Calculated properties

[r2SCAN+rVV10] polar orthorhombic (Pca21) Hf0.5Zr0.5O2 with Ge on 3.12% of the cation sites and Ce on 3.12% of the cation sites, stress-free, one quasi-random Hf15Zr15GeCeO64 cell: average dynamical charge of Ge, Born (transverse) = 4.43 e, average dynamical charge of Hf, Born (transverse) = 5.26 e, average dynamical charge of Zr, Born (transverse) = 5.33 e, average dynamical charge of Ce, Born (transverse) = 5.50 e, average dynamical charge of O, Born (transverse) = -2.64 e
[HSE06 hybrid DFT] alpha-Al2O3 in R-3c, C on O's site next to a vacancy of O, net spin 1 μB at charge -1 and 0 μB at charge -2, in a metastable form at charge -1 (remark: such values missed their lab check): PL band width W(0 K) for electron capture by the -1 state = 0.74 eV, PL FWHM (0 K, hole capture, initial charge -2) = 0.70 eV
[RPBE] Ag on the Co site at the CSL interface between Si-terminated CoSi2(111) and β-Si3N4(0001), areal solute density 1/0.49 nm⁻², commensurate 4:1 surface cells, θ = 0°, ε(Si3N4) = -1.2%, -1.2% (remark: not checked against measurements; an idealized interface, with no sites tried inside the Si3N4; depends on the coverage, as the cell is narrow): E_seg,min (from a substitutional site in bulk CoSi2, negative if bound) = -0.90 eV
[r2SCAN+rVV10 with spin–orbit coupling] free-standing 1T-HfSe2 monolayer with Fe at the Hf site (remark: a shallow level, mostly set by the cell's size; depends on the cell's size; such values missed their lab check): acceptor ionization energy (0/−) = 0.19 eV, (0/−) CTL below the CBM = 0.60 eV, Fermi-level position of the 0/-1 charge-state transition, with the vacuum level as zero = -5.53 eV